DFT results

Crystal	Space group	System	Method	Remark	Conduction-band effective mass [m0]
TaO2Cl	P4/mmm	-	DFT-PBE	doubtful	0.42
InAl3O6	R3	-	DFT-PBEsol	-	0.35
Ba2S3	I41md	+1.5% strain applied along the [001] axis	GLLB-SC	doubtful	0.69
In3BP2As2	Pmm2	-	LAK	-	0.09